Simulation summary

With rev-vdW-DF2, we obtain for the band of the torsion of OH bonded to Hf (the lower in wavenumber of 2 such; one mode per cell) at the reacting site before the step O-Hf(C5H5)(OH)2* + H2O → O-Hf(OH)3* + CpH (earlier: HfCp(NMe2)3 binds at O-H and loses NMe2 as HNMe2, then H2O replaces the grafted group's NMe2 with OH, releasing HNMe2 (twice)) on OH-terminated α-cristobalite SiO2(101) with 4.9 single Si-OH groups per nm² (slab model with a cell area of 1.6 nm²) (remark: not checked against measurements; less sure, as it couples to atoms that were held) an IIR per cell (E ⊥ surface) of 38 km/mol.
Calculations on an O atom (of a hydroxyl; neighbours In at 2.15 Å (which has 5 O), In at 2.18 Å (7 O), In at 2.32 Å (5 O); H at 1.006 Å; 1.01 Å from the defect) at interstitial H (charge -1; as a hydroxyl; nearest metals Ga at 2.4 Å, In at 2.5 Å, In at 2.7 Å, In at 2.7 Å and In at 2.8 Å) in amorphous ternary oxide containing indium and gallium in a mole ratio of 2 to 1 with LAK on r2SCAN geometries (remark: such values missed their lab check; a learned potential made the glass; metals trap two of the electrons, and in HSE06 such forms are almost never as stable as charge +1) yield a ¹⁷O quadrupole coupling constant (C_Q) of -3.70 MHz and a η (EFG) of 0.61.
Calculations on a defect pair of a vacancy on the C sublattice and substitutional S on the C site (V_C–S_C) in 4H-carborundum (ground-state structure at each charge state q) with DFT-r2SCAN (remark: not checked against measurements) yield a defect relaxation volume in charge state +2 at EF = E_VBM of 8.3 Å³, a relaxation volume in charge state +2 with the Fermi level at the conduction band minimum of 9.1 Å³, a strain derivative of the defect formation energy, dE_f/dε, for biaxial tension in the (001) plane, q = +2, EF at the VBM of -169 meV/%, a lowest slope of formation energy vs. tensile strain among defect orientations, uniaxial stress along [100], charge +2, Fermi level at the valence band maximum of -82 meV/% and a formation energy change per unit tensile strain under [100] uniaxial stress, highest value over orientations, q = +2, EF at the valence band maximum of -40 meV/%.
With DFT-r2SCAN, we obtain for a Ga atom (with a share of the trapped electrons; neighbours O at 1.93, 1.94 and 2.00 Å; nearest metal Ga at 2.41 Å; 2.58 Å from the defect) at interstitial H (charge -1; as a hydroxyl; nearest metals Ga at 2.3 Å, Ga at 2.5 Å, Ga at 2.6 Å, Ga at 2.7 Å and Ga at 2.9 Å) in amorphous ternary oxide containing indium and gallium in a mole ratio of 1 to 5 (remark: a learned potential made the glass; metals trap two of the electrons, and in HSE06 such forms are almost never as stable as charge +1; includes a lasting rearrangement of the glass) a number of s electrons gained within the atom's sphere on introducing the defect of 0.09.
With DFT-HSE06, we obtain for the Si-site vacancy in the interface region of SiO2 on a 4H-SiC(1-100) substrate (0.2 Å into the 4H-SiC from interface 2, at a site bonded to 3 C + 1 O, Fermi level at the VBM of 4H-SiC, against Si) (remark: one site in one model; a broken-symmetry spin state; not checked against measurements) an E_f (q = -1) of 10.45 eV.
Calculations on a missing oxygen atom with 2 added hydrogen atoms near the interface of SiO2 with the polar faces of Al0.25Ga0.75N (1.0 Å deep in a-SiO2 beyond interface no. 1 (metal-polar Al0.25Ga0.75N(0001))) with DFT-HSE06 (remark: one site in one model; includes a wider rearrangement of the stack; the passivant doesn't stay bonded at the defect; not checked against measurements) yield a binding energy of 2 H atoms with respect to free atoms, positive for bound, Fermi level at the Al0.25Ga0.75N valence-band edge of 8.27 eV.
Calculations on an I atom (bonded to Hf, and to Ni of the surface; one of 2 alike) of intact adsorbed HfI4 on clean NiSi(010) surface (indexed in Pnma with b as the shortest axis) (surface concentration Γ = 0.89 nm⁻²) with r2SCAN ΔSCF on r2SCAN+rVV10 geometries (remark: not checked against measurements; the thin slab distorts; the surface is metastable, as it has a lower form; partly dissociated, with a bond stretched by over 18%; at best metastable, as a reacted form is lower) yield an I 3d5/2 BE shift (after adding the work function of the surface without adsorbates, reference: I attached to Hf in HfI4 vapor) of -2.29 eV, an I 3d5/2 BE shift, initial-state part (adsorbate-free surface WF added, reference: I bonded to Hf in gas-phase HfI4) of -0.06 eV and an I 3d5/2 BE shift due to final-state effects, referenced to I bound to Hf in HfI4 vapor (WF of the adsorbate-free surface added to the BE) of -2.23 eV.
With DFT-r2SCAN, we obtain for an In atom (bonded to 6 O; 3.58 Å from the defect) at interstitial H (charge -1; as a hydroxyl; nearest metals Ga at 2.4 Å, In at 2.6 Å, In at 2.7 Å, In at 2.8 Å and In at 2.9 Å) in amorphous ternary oxide containing indium and gallium in a mole ratio of 3 to 1 (remark: not checked against measurements; a learned potential made the glass; metals trap two of the electrons, and in HSE06 such forms are almost never as stable as charge +1; includes a lasting rearrangement of the glass; without the cell's charged background, about 0.2 eV higher per unit of positive charge; with the core hole its sign may differ) an initial-state In 1s core-level binding energy shift relative to the In average in the defect-free film of -0.01 eV and an initial-state In 1s core-level binding energy shift relative to the same atom in the defect-free structure of 0.06 eV.
Calculations on the band of the antisymmetric deformation of CH3 bonded to Ir (mixed with the antisymmetric deformation of CH3 bonded to Ga; 2 modes per cell) at the reacting site after the step GaMe3 → GaMe2* + Me* on clean Ir(111) surface (slab model with a cell area of 1.0 nm²) with r2SCAN+rVV10 (remark: the product may have lower forms) yield a participation of the named motion in the band of 67 %.
Calculations on a 3-atom Ir cluster on Si(100)-(2×1), with one H on each dimer atom (lowest form found, including any reaction with the surface) with DFT-PBEsol (remark: the same calculation in r2SCAN+rVV10 missed its lab check; may include a change of the surface itself; an atom lies within the surface; it reacts with the surface, and a lower structure may well be missing) yield a formation energy per metal atom (reference: bulk metal) of 0.75 eV and a binding energy per atom relative to free atoms (positive = bound) of 7.62 eV.
Calculations on the reactant complex of the gas-phase protolysis Sc(NH2)2Cl + NH3 → Sc(NH2)3 + HCl (singlet) with PW6B95-D3(BJ)//ωB97X-D3(BJ) (remark: not checked against measurements) yield an enthalpy relative to the separated reactants at 298 K of -110.9 kJ/mol.
With DFT-HSE06, we obtain for Sc on Zr's site next to interstitial H in monoclinic ZrO2 (P21/c) (charge -1, spin 1/2, about C1 symmetry, nucleus: Zr with 7 O at 2.04 to 2.29 Å, 3.39 Å from the atom with the most spin) (remark: this charge is never the stable one) a Voronoi atomic spin population ρ of 0.049 electrons, a l = 0 projected spin population in the atom's PAW sphere of 0.004 electrons and a d-projected spin magnetization within the atom's PAW sphere of 0.035 electrons.
Calculations on the band of the umbrella of CH3 bonded to Si (3 modes per cell) at the reacting site after the step SiMe3(NMe2) → SiMe3* + NMe2* on clean Cu(111) surface (slab model with a cell area of 0.9 nm²) with DFT-PBEsol (remark: not checked against measurements; the product may have lower forms) yield an IIR per cell (E ⊥ surface) of 1.7 km/mol.
Calculations on the conversion of aqueous [Sn(NO3)(H2O)3]⁺ and NO3⁻ into dissolved [Sn(NO3)2(H2O)2] plus H2O (ligand, in any protonation state: nitrate) with r2SCAN-D4/SMD//B3LYP-D4 with no outer waters (remark: the same calculation in ωB97M-V/SMD missed its lab check; the method's mean absolute error on like measurements is 10.1 log units) yield a log stability constant (log₁₀ K) at 25 °C of 2.3.
Calculations on a Zn atom (neighbours O at 1.98, 2.02, 2.02 and 2.49 Å; H at 1.71 Å; nearest metal Zn at 3.12 Å; 1.71 Å from the defect) at interstitial H (charge -1; as H on metal; nearest metals Zn at 1.7 Å, In at 1.9 Å, In at 2.8 Å, Zn at 2.8 Å and Zn at 2.9 Å) in amorphous ternary oxide containing indium and zinc in a mole ratio of 1 to 5 with LAK on r2SCAN geometries (remark: such values missed their lab check; a learned potential made the glass; usually not the lowest form at this charge) yield a ⁶⁷Zn C_Q of 16.7 MHz and a η (EFG) of 0.45.
With ωB97M-V/C-PCM//B3LYP-D4, we obtain for the Si-C bond-breaking step in wet etching of low-k OSG (modeled by the Si(CH3)(OH)2-CH3 cluster) by aqueous F⁻ (dissociative (D) path, alternative to the lowest located, +3 explicit H2O, 1 M etchant) (remark: this method missed its lab check; rough, as a constrained structure stands in for a saddle) an activation free energy at 25 °C (largest rise from the reactants or any earlier minimum) of 201.7 kJ/mol.
Calculations on the ligand transfer F* + BCl3 → Cl* + BFCl2, which hands Cl to a top Al atom (originally bonded to 3 N and 3 F) on AlN(0001) with 3 F per 4 outermost Al atoms (in-plane supercell area: 1.33 nm2) with RPBE//r2SCAN+rVV10 (remark: not checked against measurements; the polar slab has an unscreened field) yield an energy of the most strongly bound state found relative to the separated reactants of -1.16 eV and a ΔEr from the lowest-energy bound state found to the separated products of 0.80 eV.
Calculations on SiHF2* ⟶ SiF2* + H* on the Si-terminated ZrSi2(021) surface (c < a < b) with rev-vdW-DF2 (remark: this method missed its lab check) yield a reaction barrier measured from the adsorbed reactant of 0.61 eV.
With optB88-vdW//rev-vdW-DF2, we obtain for CoCl2* dissociation to CoCl* and Cl* on the Al/Co-terminated CoAl(110) surface at a preadsorbed CH3 coverage of 6.6 nm⁻² (periodic surface cell of 0.91 square nanometres) (remark: the same calculation in rev-vdW-DF2 missed its lab check on clean surfaces' barriers; the layer rearranges into a higher form than its reference, and a lower one may exist) a reaction barrier measured from the adsorbed reactant of 0.62 eV.
With LAK on r2SCAN geometries, we obtain for heavily manganese-doped ZnO (P63mc, 2.78% of the zinc replaced, 1.2×10²¹ dopant atoms/cm³) (non-SOC calculation, ordered array of neutral impurities, host at its undoped r2SCAN lattice constants) (remark: not checked against measurements) a projection of the CBM state onto Mn of 1.3 % and an energy of the minority-spin conduction band edge relative to the majority-spin edge of 0.034 eV.
With r2SCAN-D4//ωB97X-D3(BJ), we obtain for the gas-phase dissociative ionization e⁻ + HfBr(NMe2) → HfBr + NMe2⁺ (rearranged) + 2 e⁻ (remark: not checked against measurements; the spin-orbit correction may lower a closed shell slightly too much) a thermodynamic threshold energy at 0 K of 10.09 eV.
Calculations on a surface Ta atom (bonded to 5 N, and to O of the adsorbate; 0.3 Å below the adsorbate-free surface's top heavy atom) beside reacted MoOCl4 (split into Cl4Mo (on N and Ta) and O (on Ta)) on bare cubic TaN(100), distorted (coverage 0.65 per nm²) with r2SCAN ΔSCF on r2SCAN+rVV10 geometries (remark: its lab check passed, but had no case like this; the thin slab distorts; the surface is metastable, as it has a lower form; the slab is probably too thin, so it may be 0.4 eV off; its calibration, in a metal, may not carry over; other products may be lower) yield an EB(Ta 4f7/2) (EF = 0, calibrated to one experimental line) of 24.87 eV.
With r2SCAN ΔSCF on r2SCAN+rVV10 geometries, we obtain for an N atom (bonded to 2 C and Si; one of 2 alike) of intact adsorbed SiH(NMe2)3 on bare (110) face of GaAs (surface concentration Γ = 0.74 nm⁻²) (remark: its lab check passed, but had no case like this) a N 1s BE (vs. E_vac of the adsorbate-free surface, one-point calibration to experiment) of 403.99 eV.
With r2SCAN+rVV10, we obtain for the reaction Se-Se + H2 → Se-H + H-Se of one molecule with one Se-Se bond in amorphous As2Se3 (at one 2.37 Å bond picked for a low product, with the attacked Se bonded to 1 Se and 1 As, and the leaving Se to 1 Se and 1 As at an angle of 97° to the bond, before the molecule comes) (remark: a learned potential made the glass) a net Bader charge of the selenium atom under attack of -0.14 e and a partial charge (Bader) on the leaving Se of -0.16 e.
With DD-PBE0 on HSE06 geometries, we obtain for a defect pair of substitutional P on the Si site and substitutional B on the Si site (P_Si–B_Si) in sinoite (disilicon dinitride oxide) (charge -1, spin 1/2, about C1 symmetry, nucleus: Si with 1 O at 1.63 Å and 3 N at 1.71 to 1.73 Å, 4.65 Å from the atom with the most spin) (remark: this charge is never the stable one) a Voronoi atomic spin population ρ of 0.008 electrons.
Calculations on substitutional Zn on the Sn site (Zn_Sn) in tetragonal rutile stannic oxide (charge +1, spin 3/2, about Cs symmetry, nucleus: O with 2 Sn at 2.15 to 2.16 Å and 1 Zn at 2.36 Å, with the most spin, mean of 2 alike) with DD-PBE0 on HSE06 geometries (remark: a lower, rearranged state exists) yield a ¹⁷O hyperfine coupling (Axx + Ayy + Azz)/3 of -16.4 MHz, an anisotropic part b of the ¹⁷O hyperfine interaction (A∥ = a_iso + 2b) of -44.9 MHz, a ¹⁷O quadrupole coupling constant of -14.3 MHz and a Voronoi atomic spin population ρ of 0.931 electrons.
With r2SCAN on HSE06 geometries, we obtain for a defect pair of substitutional Si on the Hf site and substitutional Si on the Hf site (Si_Hf–Si_Hf) in monoclinic hafnium dioxide (P21/c, monoclinic) (charge -1, spin 1/2, about C1 symmetry, nucleus: O with 3 Hf at 2.09 to 2.15 Å, 2.75 Å from the atom with the most spin) (remark: this charge is never the stable one; in a test radical the isotropic part was over 25% off the all-electron value) a ¹⁷O hyperfine coupling (Axx + Ayy + Azz)/3 of -61.3 MHz and an anisotropic part b of the ¹⁷O hyperfine interaction (A∥ = a_iso + 2b) of -6.87 MHz.
Calculations on a single Sb atom adsorbed at an A-type, square-microfaceted step of Rh(111) with transition-state theory on PBEsol (remark: the same calculation in r2SCAN+rVV10 missed its lab check on barriers) yield a k_edge per path for hopping along the step foot (T = 25 °C) of 860 s⁻¹, a k_edge per path for hopping along the step foot (T = 100 °C) of 71000 s⁻¹, a k_edge per path for hopping along the step foot (T = 250 °C) of 1.1e+07 s⁻¹ and a k_edge per path for hopping along the step foot (T = 400 °C) of 1.7e+08 s⁻¹.
Calculations on Zr_Si near the o-Hf0.5Zr0.5O2(100)/a-SiO2 interface (d = 1.1 Å from interface 1 into a-SiO2, local coordination 4 × O) with DFT-HSE06 (remark: one site in one model) yield a total spin magnetization in charge state 0 of 0.00 Bohr magnetons, a Zr–O bond length, the shortest bond of the Zr atom, in charge state 0 of 1.832 angstrom and a net atomic charge on the Zr atom from IAO population analysis, charge state 0 of 1.60 e.
Calculations on Ga on Al's site next to interstitial H in θ-Al2O3 (C2/m) (charge +1, C1 symmetry, local vibrational mode: the highest of 3, mainly a stretch of O-H) with DFT-r2SCAN (remark: rough, as the stretch pulls hard on its neighbours) yield a change in harmonic wavenumber upon deuteration at the defect's H site of -444.1 1/cm, a harmonic H/D frequency ratio with the defect's H replaced by D of 1.334 and a Δω_harm (¹⁶O → ¹⁸O at an O site 1.09 Å from the defect H) of -7.4 1/cm.
With B2GP-PLYP-D3(BJ)//ωB97X-D3(BJ), we obtain for the gas-phase ion-pair formation e⁻ + Cr(CO)5(NCMe) → Cr(CO)5⁻ + MeCN⁺ + e⁻ (NCMe: acetonitrile) (remark: not checked against measurements; the double hybrid and the other functionals disagree; spin-contaminated) a thermodynamic threshold energy at 0 K of 11.83 eV.
Calculations on a defect pair of substitutional Si on the In site and substitutional Mg on the In site (Si_In–Mg_In) in zinc-blende indium(III) phosphide (F-43m, cubic) (charge 0, Cs symmetry, atom: the defect's Mg, with 4 P as neighbours) with DFT-r2SCAN (remark: further local modes may be missing) yield an Einstein wavenumber ν̃_E in the stiffest direction with the remaining atoms held fixed of 283 1/cm, an Einstein wavenumber along the intermediate principal axis (all other atoms fixed) of 270 1/cm and a single-atom vibrational frequency in the softest direction with all other atoms frozen of 253 1/cm.